Computed values

| formula | symmetry | case | method | remark | result |
|---|---|---|---|---|---|
| hexagonal AgSiSr | P63/mmc, hexagonal | - | WC | - | lowest optical phonon at the zone centre (negative if imaginary) 73.27 cm⁻¹ |
| Mg2AlGa3O8 | R-3m | - | MACE-MPA-0 (machine-learned potential) | - | lowest optical phonon at the zone centre (negative if imaginary) 124.2 cm⁻¹ |
| orthorhombic K2PtS2 | Immm, orthorhombic | - | PBEsol | - | highest zone-centre vibration of the computed cell 351.2 cm⁻¹ |
| Ba4ZnBi5 | C2/m | - | PBEsol | - | density 7.611 g/cm³; mean distance to the nearest neighbour 3.206 Å; lattice constant a 8.885 Å; lattice constant b 10.11 Å; lattice constant c 9.045 Å; β of the conventional cell 116.9 ° |
| trigonal ordered PbS0.8Te0.2 | P3m1, trigonal | - | r2SCAN | - | computed smallest direct gap 1.110 eV |
| cubic CaGaLaMg | F-43m, cubic | - | PBEsol | - | energy of formation -0.3 eV per atom |
| Hg2SSe | P-4m2 | - | PBEsol | without LO-TO splitting | top optical phonon 253 cm⁻¹ |
| monoclinic Cu3KO2 | P2, monoclinic | - | MACE-MPA-0 (machine-learned potential) | - | bulk modulus 49 GPa |
| tetragonal BNiRh2Sc | P4/mmm, tetragonal | (110) biaxial strain, ε = -3% | PBEsol | without LO-TO splitting | top optical phonon 742 cm⁻¹ |
| NdCuSi | P63/mmc | - | PBEsol+U | - | computed band gap 0.0 eV |
| rhombohedral B2NbO6Rb | R-3, rhombohedral | - | r²SCAN+D3(BJ)-ATM | without LO-TO splitting | top optical phonon 1225 cm⁻¹ |
| rhombohedral Al3As3In2P2 | R3m, rhombohedral | under 1.5 GPa | PET-OMAD-S (machine-learned potential) | - | volume 23 Å³ per atom |
| tetragonal F | I4/m, tetragonal | - | HSE06+D3(BJ) | - | volume 20 Å³ per atom |
| Pt5Sn | P-1 | - | r²SCAN+SOC | - | density of states within about 0.4 eV of the Fermi level 0.719 states/eV per atom |
| orthorhombic Al3NbPd6Ta2 | Cmmm, orthorhombic | - | SCAN | doubtful: it includes the strain energy of another functional's geometry | energy of mixing from NbPd2Al and TaPd2Al in the P4/mmm structure -1.004 meV/atom |
| orthorhombic CuGaSTe | I212121, orthorhombic | - | PBEsol | without LO-TO splitting | top optical phonon 296 cm⁻¹ |